Simulation summary

1. Heusler Au2InTm (Fm-3m, cubic): MACE-MPA-0 (machine-learned potential) longitudinal sound speed in the polycrystalline material 3.077 km s⁻¹, polycrystalline transverse sound velocity 1.456 km s⁻¹, Debye characteristic temperature from elastic data 176.8 K
2. NaLiSiH6 (F-43m): PET-OMAD-S (machine-learned potential) longitudinal sound speed in the polycrystalline material 7.130 km s⁻¹, polycrystalline transverse sound velocity 4.349 km s⁻¹, Debye characteristic temperature from elastic data 672.3 K